PBEsol ΔSCF on r2SCAN+rVV10 geometries predicts that a surface O atom (bonded to 2 H and 2 Al; donating an H bond to Cl, donating 2 H bonds to O; level with the adsorbate-free surface's top heavy atom) beside reacted HCl (split into Cl (with no bond to the surface) and H (on O)) on hydroxylated α-Al2O3 (0001) facet with bridge-bonded OH at a surface concentration of 15.3/nm² (areal coverage of 0.73 per square nanometer) (remark: its lab check passed, but had no case like this; other products may be lower) has an O 1s core ionization energy (relative to the vacuum level of the surface with no adsorbate, calibrated using one experimental peak) of 537.26 eV and an O 1s chemical shift referenced to the substrate's own O 1s line of 2.92 eV.
r2SCAN ΔSCF on r2SCAN+rVV10 geometries gives a surface O atom (bonded to Si, and to Si of the adsorbate; level with the adsorbate-free surface's top heavy atom) beside the adsorbed product of the step O-SiMe2(NMe2)* + O3 → O-SiMe2(NMeCH2-OOOH)* (earlier: SiMe2(NMe2)2 binds at O-H and loses NMe2 as HNMe2) on low-cristobalite SiO2 (101) facet terminated by single silanols at 4.9/nm² (areal coverage of 0.61 per square nanometer) (remark: its lab check passed, but had no case like this; the product may have lower forms) an O 1s core ionization energy (relative to the vacuum level of the surface with no adsorbate, calibrated using one experimental peak) of 537.80 eV, an O 1s chemical shift referenced to the substrate's own O 1s line of -0.18 eV, an initial-state contribution to the O 1s core-level shift relative to the substrate peak of -0.11 eV and a final-state contribution to the O 1s core-level shift relative to the substrate peak of -0.07 eV.
r2SCAN ΔSCF on r2SCAN+rVV10 geometries gives a surface O atom (bonded to 3 Hf, and to Hf of the adsorbate; 1.4 Å below the adsorbate-free surface's top heavy atom) beside the adsorbed product of the step O-H* + O-Hf(C5H5)(NMe2)2* → (O)2Hf(C5H5)(NMe2)* + HNMe2 (earlier: HfCp(NMe2)3 binds at O-H and loses NMe2 as HNMe2) on hydroxyl-covered monoclinic HfO2(-111) with OH densities of 2.3 nm⁻² (terminal) and 2.3 nm⁻² (bridging) (areal coverage of 0.76 per square nanometer) (remark: its lab check passed, but had no case like this; the product may have lower forms) an O 1s core ionization energy (relative to the vacuum level of the surface with no adsorbate, calibrated using one experimental peak) of 535.33 eV, an O 1s chemical shift referenced to the substrate's own O 1s line of 0.12 eV, an initial-state contribution to the O 1s core-level shift relative to the substrate peak of 0.12 eV and a final-state contribution to the O 1s core-level shift relative to the substrate peak of 0.00 eV.